HF-dosed α-cristobalite SiO2(101) (0.6 nm⁻² HF on a surface with 4.9 nm⁻² F), recoil ejection of OH from the surface, 1.63 nm² cell, 0 K, one simulation of a 8.219 eV kick along the outward normal to the whole OH unit, which is anchored by 1 O-Si bond and whose O sits 0.61 Å below the top atom by r2SCAN molecular dynamics -> kinetic energy of the OH along the normal (at 95.81 fs) 0.31 eV, kinetic energy of the OH along the normal (at 122.81 fs) 0.31 eV